amorphous Ta₂O₅ surface with an OH density of 4.7 nm⁻², reaction MoCl5 → MoCl4* + Cl* at a full inhibitor layer of ethanol (bound by EtOH + OH* → C2H5O* + H2O; 4.7 per nm²), less one molecule per cell,, 1.27 nm² periodic slab, gas held at 10 Pa by transition-state theory on HSE06-D3(BJ)//r2SCAN+rVV10 (remark: not checked against measurements; from a constrained structure, not a true saddle; one patch of a glass that a learned potential made; the slab has a lower form; with estimated vibrations) -> log k (base 10, k in s⁻¹) for the surface reaction from the adsorbed state at 400 °C 3.7
amorphous SiO₂ with one OH group per six Si atoms (Si₃₆O₇₅H₆ model), reaction Si-O + H2 → Si-H + H-O of one molecule with one Si-O bond, 3 typical bonds, averaged by rev-vdW-DF2 on r2SCAN+rVV10 geometries (remark: barely checked against measurements; the glass is a bond-switching model; probably about 0.2 eV too low, to judge by coupled cluster on molecules) -> transition state energy ETS (referenced to the free gas and pristine glass) 2.45 eV, barrier to reaction from the molecule's energetically most favourable state beside the bond 2.22 eV
the gas-phase protolysis IrF6 + N2H4 → Ir(NH2NH)F5 + HF by transition-state theory with Eckart tunneling on PBE0-D3(BJ)//ωB97X-D3(BJ) (remark: the same calculation in ωB97M-V missed its lab check on rates; in ωB97M-V at 300 °C it's limited by collisions, so only an upper bound; spin-contaminated; one step's saddle wasn't found in DFT; needs a change of spin, so may be far slower; overstated, as the saddle lies below the reactants; strong spin-orbit coupling is left out) -> log10 of the doublet-path HPL rate coefficient (cm³/molecule/s) at 100 °C -9.4, log10 of the doublet-path HPL rate coefficient (cm³/molecule/s) at 200 °C -9.3, log10 of the doublet-path HPL rate coefficient (cm³/molecule/s) at 300 °C -9.3, log10 of the doublet-path HPL rate coefficient (cm³/molecule/s) at 400 °C -9.3
Sn substituted at the Ta position in non-crystalline Ta₃₆Si₁₄N₅₀, site average by RPBE on r2SCAN geometries (remark: not checked against measurements; a learned potential made the glass; some hops don't start from their lowest state; the glass settled further at some sites; only 1 site gave a value; sites were chosen for an easy hop of the host's atom) -> solute–vacancy binding energy for an adjacent Ta vacancy (positive = attraction) 0.87 eV
Al₂O₃(0001) (α phase, clean surface), surface Al atom (bonded to 3 O, and to O of the adsorbate; 0.3 Å above the adsorbate-free surface's top heavy atom) beside intact adsorbed Si(OEt)4, adsorbate coverage of 0.73 per nm² by PBEsol ΔSCF on r2SCAN+rVV10 geometries (remark: its lab check passed, but had no case like this; its calibration, in a metal, may not carry over) -> BE(Al 2p3/2) relative to E_vac of the surface prior to adsorption (single-line experimental calibration) 78.46 eV
clean (-111) face of ZrO₂ in the monoclinic phase, Cl atom (in Cl3Hf; bonded to Hf, and to Zr of the surface; Cl-Hf 2.52 Å, Cl-surface Zr 2.73 Å) of the adsorbed product of the step HfCl4 → HfCl3* + Cl*, adsorbate coverage of 0.75 per nm² by r2SCAN ΔSCF on r2SCAN+rVV10 geometries (remark: not checked against measurements; the product may have lower forms) -> Cl 2p3/2 core-level shift (CLS) from the line of Cl bound to Hf in gas-phase HfCl₄ -2.38 eV, initial-state Cl 2p3/2 chemical shift referenced to Hf-bonded Cl in the free HfCl₄ molecule -1.07 eV, final-state term of ΔBE(Cl 2p3/2) vs. gas-phase HfCl₄ (reference Cl bonded to Hf) -1.31 eV
(10-10) 180° domain wall in wurtzite Ga₀.₈₇₀B₀.₁₃₀N, zigzag IDB*, single disorder realization, 216 sites by PBEsol on r2SCAN+rVV10 geometries (remark: not checked against measurements) -> domain wall energy 321 mJ/m², average Peierls-type barrier for one-step motion of a flat domain wall 592 mJ/m²
gas-phase dissociative ionization e⁻ + SiMe3(OEt) → SiMe2(OEt)⁺ + CH3 + 2 e⁻ by PBE0-D3(BJ)//ωB97X-D3(BJ) (remark: not checked against measurements) -> thermochemical onset at 0 K 9.77 eV
wurtzite AlN with In on 8.33% of the cation sites, (0001) film at -2% biaxial strain, one quasi-random Al44In4N48 cell by DFT (PBEsol) (remark: the same calculation in r2SCAN+rVV10 missed its lab check) -> basal-plane high-frequency permittivity ε∞,11, 3 ∥ c 4.70, high-frequency relative permittivity ε∞ along c 4.99
Al–ligand bond cleavage in adsorbed Al(N(CH₃)₂)3Br yielding surface-bound Al(N(CH₃)₂)2Br and N(CH₃)₂ fragments on Al-terminated Al₃Ta(110) by r2SCAN+rVV10//rev-vdW-DF2 (remark: the same calculation in rev-vdW-DF2 missed its lab check; the barrier may be too low, as DFT didn't follow the whole path) -> activation energy (Ea) relative to the adsorbed reactant state 0.30 eV
AlN(0001) with 0.75 F per top-layer Al atom, surface Al atom (bonded to 3 N and F; 1.8 Å below the adsorbate-free surface's top heavy atom) beside intact adsorbed HfCl4, adsorbate coverage of 1.00 per nm² by r2SCAN on r2SCAN+rVV10 geometries (remark: the slab has an unscreened polarization field; a bond of the surface opens) -> atoms-in-molecules (AIM) charge on Al in the ground state 2.43 e, Bader charge on core-ionised Al, counting the hole's positive charge 2.69 e
Mo(110) with 0.9 F per nm² on its terrace, etch step *MoF4 + *F → MoF5(g) (the Mo is an adatom, and takes F from the terrace), 1.12 nm² cell by r2SCAN+rVV10 (remark: not checked against measurements; the open-shell product is less sure) -> Ea,overall (largest rise from any state to a later one, incl. desorption) 5.19 eV
S–Bi pair (neutral atoms, isolated), lowest potential curve found, separated-atom asymptote set to zero by scalar-relativistic LDA (remark: not checked against measurements; lacks spin-orbit coupling, which matters here) -> potential energy of interaction with the atoms 1 Å apart 161.1 eV, potential energy of interaction with the atoms 1.1 Å apart 106.2 eV, potential energy of interaction with the atoms 1.2 Å apart 70.42 eV, potential energy of interaction with the atoms 1.3 Å apart 46.16 eV, potential energy of interaction with the atoms 1.4 Å apart 29.39 eV, potential energy of interaction with the atoms 1.5 Å apart 17.73 eV
coherent epitaxial Ni film on Ir(100) by RPBE (remark: the same calculation in r2SCAN+rVV10 missed its lab check on wetting) -> ΔE per atom for adding monolayer 1 from unstrained bulk metal (< 0 for wetting) -0.33 eV, per-atom energy of added monolayer 2 with the unstrained bulk metal as zero 0.18 eV, per-atom energy of added monolayer 3 with the unstrained bulk metal as zero 0.06 eV, excess surface energy of the monolayer-covered substrate over the bare substrate, bulk-metal reference -0.70 J/m^2, energy released per atom on forming the first monolayer from free gas-phase atoms (positive if exothermic) 4.46 eV, burial energy per atom of the first monolayer, below the substrate's top layer 0.50 eV
gas-phase reaction GaH2(vinyl) → GaH3 + C2H2 by ωB97M-V//PBE0-D3(BJ) (remark: not checked against measurements) -> HTS − H_reactants at 298 K, single step 203.9 kJ mol⁻¹, Gibbs activation energy of the one-step reaction at 298 K and 1 bar 206 kJ mol⁻¹, Gibbs activation energy of the one-step reaction at 500 K and 1 bar 207 kJ mol⁻¹, Gibbs activation energy of the one-step reaction at 700 K and 1 bar 208 kJ mol⁻¹
dissociative (e,2e) ionization of gas-phase GeH₂(SiH₃) to SiH₃⁺ and neutral GeH₂ by r2SCAN-D4//ωB97X-D3(BJ) (remark: not checked against measurements) -> thermochemical onset at 0 K 10.52 eV
Ge-doped m-ZrO₂ (P21/c), 6.25 cat% Ge, lattice-matched to the polar phase's (111) plane under -1% biaxial strain, own minimum-energy orientation, cation disorder from a single Zr₃₀Ge₂O₆₄ SQS by r2SCAN+rVV10 (remark: the monoclinic phase is strongly distorted) -> ECN of Ge 5.3, mean bond distance of Ge to its bonded neighbours 1.902 Å, ECN of Zr 6.2, mean bond distance of Zr to its bonded neighbours 2.123 Å, ECN of O 3.1, mean bond distance of O to its bonded neighbours 2.105 Å
La₅Pb₃As [P6₃/mcm, no. 193], r2SCAN lattice parameters and atomic positions by HSE06 + Boltzmann transport with a constant mean free path (remark: not checked against measurements; its Fermi surface is small, so slight doping could change this greatly; this method found a gap on its coarse mesh, which may be false) -> three-axis average of the transverse orbital MR at a field-mean free path product of 100 T nm 10 %, three-axis average of the transverse orbital MR at a field-mean free path product of 1000 T nm 320 %, ordinary (orbital) longitudinal magnetoresistance averaged over three axes at a field–mean-free-path product of 100 T nm 2.8 %, ordinary (orbital) longitudinal magnetoresistance averaged over three axes at a field–mean-free-path product of 1000 T nm 19 %
gaseous CoH(N(SiH3)2)Cp(CO) by ωB97X-D3(BJ) -> electric dipole moment 4.90 D
clean (-111) face of HfO₂ in the monoclinic phase, F atom (bonded to W; one of 4 alike) of intact adsorbed WF6, adsorbate coverage of 0.76 per nm² by PBEsol ΔSCF on r2SCAN+rVV10 geometries (remark: not checked against measurements; at best metastable, as a reacted form is lower) -> F 1s core-level shift (CLS) from the line of F bound to W in gas-phase WF₆ -2.99 eV
L12 NbZn₃ [Pm-3m, no. 221] by r2SCAN+SOC (remark: not checked against measurements) -> squared free-carrier (Drude) plasma energy 21.2 eV²
Cu native-oxide surrogate, Cu₂O(100) with 5.6 bridging OH per square nanometer, inhibitor layer of (dimethylamino)trimethylsilane (bound by SiMe3(NMe2) + H* → SiC3H9* + C2H7N), grafting density 0.7 molecules/nm², 1.43 nm² simulation cell by r2SCAN+rVV10 -> ⟨d(Si–O)⟩ for bonds to the surface 1.65 Å, mean qB of the largest adsorbed fragment of each molecule 0.82 e, change in the cell's dipole moment from the uninhibited surface (positive if its positive end points outward) 0.09 e Å
hcp-Ru STGB (11-21)[1-100] with Ta solute, solute concentration at the boundary of 1 atom/0.84 nm² by r2SCAN meta-GGA (remark: not checked against measurements; the host has moments that may be an artifact) -> surface binding energy of the solute relative to a substitutional site in bulk Ru, negative for binding, at the most stable site on either fracture surface -0.48 eV
gaseous CH3C(O)CHO, partial pressure 10 Pa in 100 Pa of N₂ by unimolecular rate theory on ωB97M(2)//PBE0-D3(BJ) (remark: the same calculation in ωB97M-V missed its lab check on main-group rates; faster routes may be missing) -> log k upper limit (base 10, k in s⁻¹) for total one-step unimolecular decomposition at 100 °C -23.1, log k upper limit (base 10, k in s⁻¹) for total one-step unimolecular decomposition at 200 °C -14.6, log k upper limit (base 10, k in s⁻¹) for total one-step unimolecular decomposition at 300 °C -9.2, log k upper limit (base 10, k in s⁻¹) for total one-step unimolecular decomposition at 400 °C -5.5, lower bound on decomposition temperature T_dec, defined by a total one-step unimolecular rate of 0.01 s⁻¹ 540 °C
amorphous Ga₂O₃, O atom (bonded to 3 Ga; to 2 Ga without the defect; 2.83 Å from the defect) at an O vacancy holding one H (charge -1; as H on metal; the missing O was bonded to 4 Ga; nearest metals Ga at 1.9 Å, Ga at 2.1 Å, Ga at 2.2 Å, Ga at 2.3 Å and Ga at 3.2 Å) by r2SCAN meta-GGA (remark: such values missed their lab check; a learned potential made the glass; metals trap two of the electrons, and in HSE06 such forms are almost never as stable as charge +1) -> ¹⁷O quadrupole coupling constant (C_Q) 5.51 MHz, ηQ 0.37
amorphous InGaZnO4, In atom (bonded to 6 O at 2.04 to 2.44 Å), defect-free, quenched sample 7 by r2SCAN meta-GGA (remark: such values missed their lab check, which had only other elements; a learned potential made the glass) -> C_Q(¹¹⁵In) 201 MHz, ηQ 0.18
monoclinic HfO2(010) between TiN(001) electrodes with 3.7 more O per nm², O atom (bonded to 1 Al at 1.84 Å and 2 Hf at 2.04 to 2.22 Å; bonded to the added Al; 2.0 Å into the monoclinic HfO2(010) from the electrode's outer plane) at Al on Ti's site (in the electrode's outer plane) in a stack by LAK ΔSCF on r2SCAN geometries (remark: atoms' shifts narrowly missed their lab check; one small model of the interface) -> O 1s core-level shift (CLS) referenced to the same atom in the defect-free cell 0.28 eV
the gas-phase reaction Cu(Me-amd) → Cu + Me-amd, Me-amd: N,N'-dimethylacetamidinate by RPBE//PBE0-D3(BJ) (remark: not checked against measurements) -> ΔHr(T = 298 K) 206.0 kJ mol⁻¹
the gas-phase dissociative ionization e⁻ + Si(OMe)2(OEt) → Si(OMe)(OEt) + OCH3⁺ (rearranged) + 2 e⁻ by PBE0-D3(BJ)//ωB97X-D3(BJ) (remark: not checked against measurements) -> thermochemical onset at 0 K 10.14 eV
single Bi atom on S-deficient freestanding monolayer 1T-SnS₂, one S atom removed from the top surface by RPBE on r2SCAN+rVV10 geometries (remark: the same calculation in r2SCAN+rVV10 missed its lab check) -> binding energy at the most stable site, relative to the free atom (positive = bound) 1.37 eV, energy relative to an adatom on the pristine sheet at its deepest site -0.93 eV
sinoite (disilicon dinitride oxide), oxygen vacancy (V_O), charge +2, atom: N with 3 Si at 1.64 to 1.77 Å, 2.7 Å from the defect by r2SCAN meta-GGA (remark: the vacancy's electrons may be shared out unevenly) -> QTAIM atomic charge of N in the ground state -2.28 e, change in N Bader charge relative to the perfect crystal 0.03 e
the gas-phase reaction In(dmp)3 → In(dmp)2 + dmp, dmp: 3-dimethylaminopropyl by ωB97M(2)//PBE0-D3(BJ) (remark: not checked against measurements) -> bond dissociation enthalpy (BDE) at 298 K 276.3 kJ mol⁻¹